Calculated properties

At the r2SCAN molecular dynamics level, one impact of a neutral 50 eV Ar atom on bare W(110) (incident at 30° from the normal, on a line that passes 1.73 Å from W at the top and 0.96 Å from W at the top, slab at 0 K, depths below the host's highest atom, negative above it) (remark: one trajectory, not a mean) shows a projectile nearest-neighbour distance after 26.8 fs of 1.52 angstrom, a projectile nearest-neighbour distance after 29.2 fs of 1.44 angstrom, a projectile nearest-neighbour distance after 43 fs of 1.99 angstrom, a projectile nearest-neighbour distance after 57.1 fs of 2.28 angstrom, a projectile nearest-neighbour distance after 77 fs of 3.64 angstrom and a projectile nearest-neighbour distance after 90.1 fs of 4.78 angstrom.

At the PBEsol on HSE06 geometries level, the lanthanum-titanium pair (LaHf–TiHf) in HfSiO$_{4}$ (hafnium(IV) silicate) (I4$_{1}$/amd) (charge +1, spin 1, about C1 symmetry, nucleus: Si with 4 O at 1.60 to 1.64 Å, 1.64 Å from the atom with the most spin) (remark: the isotropic part lacks core polarization) shows a ²⁹Si isotropic hyperfine coupling constant of 10.4 MHz and a silicon-29 dipolar hyperfine coupling constant (A∥ − A$_{iso}$)/2 of -0.46 MHz.

At the PBEsol ΔSCF on r2SCAN+rVV10 geometries level, a C atom (in C2H5O; bonded to 3 H and C) of reacted EtOH (split into C2H5O (on Hf) and H (on O)) on clean amorphous HfO$_{2}$ (coverage 0.84 per nm²) (remark: not checked against measurements; one small patch, and a learned potential made the glass; other products may be lower) shows a ΔBE(C 1s) relative to the C bonded to 3 H and C in gaseous C2H5OH of -0.58 eV.

At the DFT-r2SCAN level, an added Ru atom in a-GeSe (charge -1, mean over cells' lowest sites) (remark: a learned potential made the glass; charge or spin leaves the guest in some cells; an electronic state is unsure) shows a Bader charge of Ru of -0.08 e and a spin moment of the whole cell (N↑ − N↓) of 1 μB.

According to r2SCAN + harmonic transition-state theory, an O₂Si-back-bonded Si dangling bond near the SiO$_{2}$/Si(111) interface (1.4 Å into the amorphous SiO2 from interface 1, total charge 0, reaction: Si-H + H′2 → Si-H′ + HH′) (remark: one path at one site in one model; only H's modes are counted; no tunnelling; the same calculation in HSE06 missed its lab check) has a H/D KIE for the forward step at 125 °C of 2.2, a H/D KIE for the forward step at 400 °C of 1.9, a KIE (k$_{H}$/k$_{D}$) of the reverse reaction at 125 °C of 2.2 and a KIE (k$_{H}$/k$_{D}$) of the reverse reaction at 400 °C of 1.9.

At the HSE06 on r2SCAN+rVV10 geometries level, hexagonal 2H-MoS$_{2}$ (P63/mmc) with Mo sites 4.17% occupied by W (7.7×10²⁰ dopants/cm³) (bulk layered crystal, periodic array of neutral dopants, at the undoped r2SCAN+rVV10 lattice, no spin-orbit coupling) (remark: not checked against measurements) shows an energy of the conduction valley at K relative to the band edge in the undoped host of 0.001 eV and a doped-minus-undoped energy of the conduction valley at K relative to the conduction band edge of 0.009 eV.

According to DFT-r2SCAN, an In atom (bonded to 6 O; 3.61 Å from the defect) at an O vacancy holding one H (charge -1; as H on metal; the missing O was bonded to 1 In and 2 Zn; nearest metals Zn at 1.9 Å, Zn at 2.0 Å, In at 2.4 Å, In at 2.7 Å and Zn at 2.8 Å) in a-InGaZnO (In:Ga:Zn = 5:1:6) (remark: not checked against measurements; a learned potential made the glass; metals trap two of the electrons, and in HSE06 such forms are almost never as stable as charge +1; without the cell's charged background, about 0.2 eV higher per unit of positive charge; with the core hole its sign may differ) has an initial-state chemical shift of the In 1s binding energy from its mean in the defect-free film of -0.05 eV and a defect-induced initial-state shift in the In 1s binding energy of the same atom of 0.07 eV.

At the DFT-r2SCAN level, the carbon-phosphorus pair (CP–PIn) in zinc blende indium monophosphide (charge -1, atom: C with 1 P at 1.73 Å and 3 In at 2.32 Å, part of the defect) shows a net Bader charge on C in the ground state of -1.57 e.

At the r2SCAN molecular dynamics level, the recoil ejection of TiCl from the surface of initially clean TiN(100) surface with Cl added to a coverage of 2.8 × 10¹⁴ cm⁻² (kick along the outward normal to the group TiCl as a whole, which has 5 Ti-N bonds to the surface and whose Ti lies 2.31 Å below the highest atom, 0.71 nm² cell at 0 K, one trajectory after a recoil of 8.573 eV) shows a Δz of TiCl at 162.96 fs of 3.51 angstrom.

According to PBE0-D3(BJ)/SMD//B3LYP-D4, aqueous HF/HCl etching of the B–O bond of B(OH)F-OSi(OH)$_{3}$ (borosilicate glass cluster model) (3 further explicit waters, etchant at 1 mol/L, its parts already together, associative path) (remark: this method missed its lab check; in ωB97M-V/SMD it lies below a neighboring minimum, so is no barrier from that side) has a Gibbs free energy of the second transition state (H transfer) relative to the separated reactants at 25 °C of -3.2 kJ mol⁻¹.

According to r2SCAN+rVV10, the reaction Si-O + H2S → Si-SH + H-O of one molecule with one Si-O bond in organosilicate glass (SiCOH) with one methyl group to three Si (modelled as Si30C10O55H30) (at one 1.6 Å bond picked as typical, with the attacked Si bonded to 4 O, and the leaving O to 2 Si at an angle of 145° to the bond, with the molecule beside it, before it reacts) (remark: the glass is a bond-switching model) has a distance of the departing oxygen atom from the attacked silicon atom of 1.60 angstrom, an interatomic distance from the attacked Si center to the S of the reacting molecule of 6.57 angstrom, a distance of the transferred hydrogen atom from the molecule's sulfur atom of 1.34 angstrom and an O(leaving)–H(transferred) distance of 4.83 angstrom.

At the DFT-r2SCAN level, GeTe (germanium(II) telluride) (R3m) (polar rhombohedral structure, in uniaxial strain normal to (11-20), lateral lattice held) (remark: past the first instability in r2SCAN) shows a σ$_{true}$ (tension, ε = 6%) of 4.47 GPa, a σ$_{true}$ (tension, ε = 9%) of 6.03 GPa, a σ$_{true}$ (tension, ε = 12%) of 7.22 GPa, a σ$_{true}$ (tension, ε = 15%) of 8.06 GPa, a σ$_{true}$ (tension, ε = 18%) of 8.61 GPa and a σ$_{true}$ (tension, ε = 21%) of 8.98 GPa.

According to DFT-r2SCAN, an In atom (neighbours O at 2.07, 2.10, 2.11, 2.11 and 2.26 Å; nearest metal Ga at 2.91 Å; 2.33 Å from the defect) at an O vacancy (charge +2; the missing O was bonded to 4 In; nearest metals In at 2.3 Å, In at 2.5 Å, In at 2.6 Å, In at 2.9 Å and In at 3.2 Å) in a-InGaZnO (In:Ga:Zn = 3:2:1) (remark: such values missed their lab check, which had only other elements; a learned potential made the glass) has a quadrupole coupling constant C_Q of ¹¹⁵In of 211 MHz and an EFG asymmetry parameter η of 0.77.

According to r2SCAN+rVV10, the etch step CH3Cl(g) → CH3 (on 3 Ta) + Cl (on 3 Ta) (CH3Cl breaking its C-Cl bond) on clean tantalum-terminated θ-TaN(0001) surface (0.89 nm² cell) (remark: the surface is metastable, as it has a lower form) has a q$_{Bader}$(Ta, reacting atom) at the TS of 0.97 e, a q$_{Bader}$(C, reacting atom) at the TS of -0.09 e and a q$_{Bader}$(Cl, reacting atom) at the TS of -0.60 e.

At the r2SCAN+rVV10//rev-vdW-DF2 level, HI* → H* + I* on CH$_{2}$CHCHCH$_{2}$-precovered Mo(110) (1.8 CH$_{2}$CHCHCH$_{2}$/nm²) (1.12 nm² cell) (remark: the same calculation in rev-vdW-DF2 missed its lab check on clean surfaces' barriers; the layer has a lower arrangement that the search missed; any barrier to entering the layer is left out; the saddle is mainly another motion than the bond's breaking) shows an apparent activation energy relative to the gas-phase reactant of -0.79 eV.

At the binary-encounter-Bethe (BEB) theory on G0W0 levels//ωB97X-D3(BJ) level, gaseous SnH3(SiH3) (name: trihydrido(silyl)tin) (remark: not checked against measurements) shows a total electron impact ionisation cross-section at 12 eV of 0.409 Å², a total electron impact ionisation cross-section at 15 eV of 2.21 Å², a total electron impact ionisation cross-section at 20 eV of 5.08 Å², a total electron impact ionisation cross-section at 30 eV of 8.52 Å², a total electron impact ionisation cross-section at 50 eV of 10.3 Å² and a total electron impact ionisation cross-section at 70 eV of 10.1 Å².

At the DFT-r2SCAN level, interstitial hydrogen near the Si$_{3}$N$_{4}$/Si(001) heterointerface (0.4 Å into the amorphous Si3N4 from interface 1, bonded to 1 N at charge +1, bonded to 1 Si at charge -1) (remark: one site in one model; one charge is only metastable; its rebonding leaves an atom further out short of a bond; its depth differs with its charge; the same calculation in HSE06 missed its lab check) shows an ε(+1/0) − E$_{VBM}$, Si of 1.26 eV.

According to LAK on r2SCAN geometries, a Zn atom (bonded to 3 O; to 4 O without the defect; 2.74 Å from the defect) at interstitial H (charge -1; as a hydroxyl; nearest metals Zn at 2.2 Å, In at 2.5 Å, Zn at 2.5 Å, Zn at 2.6 Å and Zn at 2.7 Å) in indium zinc oxide (amorphous, 1 In per 2 Zn) (remark: such values missed their lab check; a learned potential made the glass; it may ionize in a larger cell; metals trap two of the electrons, and in HSE06 such forms are almost never as stable as charge +1; includes a lasting rearrangement of the glass) has a zinc-67 quadrupolar coupling C_Q of 8.7 MHz.

According to LC-ωPBE, a Ge3≡Ge• dangling bond near the GeO$_{2}$/Ge(001) interface (1.5 Å into the Ge from interface 2, total charge 0, reaction: Ge• + HCl → Ge-Cl + H) (remark: one path at one site in one model; the released atom ends up bonded, not free; an end point may not be fully relaxed; the path dips below its start; the reactants have a lower arrangement; not checked against measurements) has a total-energy change from initial to final state of 0.08 eV.

According to HSE06-D3(BJ)//r2SCAN+rVV10, the etch step (*Si)3Si(OH) + H2O(g) + NH3(g) → (*Si)2Si(OH)2 + *SiH + NH3(g) (H2O breaking the Si-Si back bond, with NH3 as the proton's relay) on Si(111), with one H on each top Si atom (1.15 nm² cell) (remark: not checked against measurements) has a co-adsorption energy of the two reactant molecules (negative if bound) of -0.97 eV, a ΔE (separated reactants → separated products) of -0.03 eV, a reaction energy from separated reactants to adsorbed products of -0.23 eV and a desorption energy of the gas-phase product of 0.20 eV.

At the DFT-HSE06 level, Ge-doped wurtzite ZnO with Ge on 2.08% of cation sites and charge-compensating vacancies on 2.08% of cation sites (stress-free, one quasi-random Zn46GeO48 cell) (remark: not checked against measurements) shows a squared thickness-mode coupling factor k_t² of 7.1 %.

At the DFT-PBEsol level, the band of the bend of IrH bonded to 9 Ir (the higher in wavenumber of 2 such; one mode per cell) at the reacting site after the step H2O → OH* + H* (H2O dissociates at a bond to H) on bare Ir(111) (1.0 nm² cell) (remark: not checked against measurements; the product may have lower forms) shows an infrared intensity per cell for polarization perpendicular to the surface of 3.6 km/mol.

At the DFT-r2SCAN level, a Zn atom (bonded to 4 O; 3.98 Å from the defect) at an O vacancy holding two H (charge +2; as one H on metal and a hydroxyl; the missing O was bonded to 1 Ga and 3 Zn; nearest metals Ga at 1.7 Å, Zn at 2.3 Å, Zn at 2.8 Å, Zn at 3.0 Å and Zn at 3.4 Å) in amorphous Ga-Zn oxide (Ga:Zn = 1:2) (remark: not checked against measurements; a learned potential made the glass; without the cell's charged background, about 0.2 eV higher per unit of positive charge; with the core hole its sign may differ) shows an initial-state chemical shift of the Zn 1s binding energy from its mean in the defect-free film of 0.31 eV and a defect-induced initial-state shift in the Zn 1s binding energy of the same atom of 0.25 eV.

According to r2SCAN+rVV10, ZrCl$_{4}$ adsorbed on zinc-blende ZnS(110), with one H$_{2}$S for each top Zn, a third of them split into SH and H (coverage 0.82 per nm², intact) (remark: at best metastable, as a reacted form is lower in r2SCAN+rVV10) has a d$_{min}$(Zr_ads-S_surf) of 2.79 angstrom, a shortest H···Cl hydrogen-bond distance (surface S-H donor) of 2.37 angstrom and a largest change in Zr–Cl bond distance upon adsorption of 0.057 angstrom.

According to non-spin-polarized r2SCAN+rVV10//rev-vdW-DF2, cleavage of adsorbed CHNH$_{2}$ into adsorbed CNH$_{2}$ and H on NiAl(100) (remark: the same calculation in rev-vdW-DF2 missed its lab check; these minima needn't be the lowest) has a forward reaction barrier relative to the local minimum directly before the TS of 1.477 eV and an E$_{a}$,rev from the local minimum directly following the TS of 0.723 eV.

According to DFT-r2SCAN, Re on Ni's site in amorphous Ni50Ta50 (mean over sites) (remark: a learned potential made the glass) has a Bader charge of Re of -1.04 e, an atomic volume of Re from Bader analysis of 18.6 Å³, a Re magnetic moment of 0 μB and a nearest-neighbor distance of Re of 2.45 angstrom.

According to HISS, an O vacancy with added H near the interface of amorphous Al2O3 on amorphous SiO2 (1.7 Å into the amorphous SiO2 from interface 1) (remark: one site in one model; the passivant doesn't stay bonded at the defect; the same calculation in HSE06 missed its lab check) has a (+3/+1) charge transition level above the VBM of amorphous Al$_{2}$O$_{3}$ of 2.43 eV.

At the level of a mean-field microkinetic model on optB88-vdW//rev-vdW-DF2 (worse than guessing on published processes), thermal ALD of TiSi on Si-terminated TiSi(210) (axes b < c < a) from Ti(CH3)2Cp2, then Si2Cl6, then H2 (doses: 10 Pa for 2 s then 100 Pa for 10 s then 100 Pa for 10 s, with 5 s purges) (remark: this model missed its lab check; growth from the precursor alone may be false; the model has no sink for the precursor's carbon, so any that stays limits growth; some by-products' volatility is assumed; no growth of TiSi, with solid TiC favoured; that may be false, as this functional puts deposition too far uphill) shows a net GPC (Si, 100 °C) of 0.00 atoms/nm², a net GPC (Ti, 100 °C) of 0.00 atoms/nm², a net GPC (Si, 300 °C) of 0.013 atoms/nm² and a net GPC (Ti, 300 °C) of 0.013 atoms/nm².

According to ωB97X-D3(BJ), the abstraction saddle point of the gas-phase reaction Al(CH$_{3}$)$_{3}$ + CF$_{3}$ → Al(CH$_{2}$)(CH$_{3}$)$_{2}$ + CHF$_{3}$ (doublet path) has an absolute frequency of the imaginary mode of 1563 cm^-1, a Hirshfeld charge of the first reactant fragment of -0.02 e and an α minus β electron population on the first reactant's atoms of 0.48.

At the RPBE//rev-vdW-DF2 level, the bond-breaking step RhCl(CO)$_{2}$* → Rh(CO)$_{2}$* + Cl* on hydrogen-precovered rhodium (211), 11.2 H nm⁻² (1.07 nm² cell) (remark: the barrier may be too high, as the path starts above the reactants' lowest state; any barrier to entering the layer is left out) shows an apparent activation energy relative to the gas-phase reactant of -1.63 eV.

At the DFT-HSE06 level, oxygen interstitial close to the amorphous HfO$_{2}$/amorphous InGaZn$_{4}$O$_{7}$ interface (0.5 Å into the amorphous InGaZn4O7 from interface 1, bonded to 1 Ga + 1 In + 2 Zn at charge 0, bonded to 1 Ga + 1 In + 2 Zn at charge -2) (remark: one site in one model; a metastable level; the glass itself may hold the carrier; includes a wider rearrangement of the stack; the defect moves or rebonds away from this site; this method missed its lab check) shows a (0/-1) charge transition level above the VBM of amorphous InGaZn$_{4}$O$_{7}$ of 2.20 eV, an E$_{C}$ − E$_{t}$ (0/-1, a-InGaZn$_{4}$O$_{7}$) of 0.27 eV, a (0/-1) charge transition level above the VBM of amorphous HfO$_{2}$ of 1.90 eV, an E$_{C}$ − E$_{t}$ (0/-1, a-HfO$_{2}$) of 3.65 eV, a (-1/-2) charge transition level above the VBM of amorphous InGaZn$_{4}$O$_{7}$ of 1.64 eV and an E$_{C}$ − E$_{t}$ (-1/-2, a-InGaZn$_{4}$O$_{7}$) of 0.83 eV.

At the binary-encounter-Bethe (BEB) theory on G0W0 levels//ωB97X-D3(BJ) level, gaseous SiCl(OH) (name: chloro(hydroxo)silicon) (remark: not checked against measurements) shows a Maxwellian-averaged ionization rate coefficient at an electron temperature of 2 eV of 2.1e-16 m³/s, a Maxwellian-averaged ionization rate coefficient at an electron temperature of 3 eV of 1.8e-15 m³/s, a Maxwellian-averaged ionization rate coefficient at an electron temperature of 5 eV of 1.2e-14 m³/s and a Maxwellian-averaged ionization rate coefficient at an electron temperature of 10 eV of 6.1e-14 m³/s.